At the HSE06 level, Ir on Sc's site in ScAl7N8 (space group Cm) (an ordered alloy) shows a distance from the Ir atom to its nearest neighbour, N (charge -1) of 2.08 Å, a displacement of the Ir atom from the lattice site (charge -1) of 0.22 Å, a distance from the Ir atom to its nearest neighbour, N (charge -2) of 2.02 Å, a displacement of the Ir atom from the lattice site (charge -2) of 0.54 Å, a distance from the Ir atom to its nearest neighbour, N (charge -3) of 2.06 Å and a displacement of the Ir atom from the lattice site (charge -3) of 0.61 Å. According to harmonic transition-state theory on RPBE//rev-vdW-DF2, the reaction Ir(CH2CHCH2)(CO)3* + O* → Ir(CH2CHCH2)(CO)2* + CO2* on Ir(100) (remark: only an estimate, as no saddle converged) has a log10 of the forward rate constant in s⁻¹ (200 °C, per site at unit coverages) of -0.8, a log10 of the forward rate constant in s⁻¹ (300 °C, per site at unit coverages) of 1.6, a log10 of the forward rate constant in s⁻¹ (400 °C, per site at unit coverages) of 3.4 and a log10 of the backward rate constant in s⁻¹ (300 °C, per site at unit coverages) of 6.6.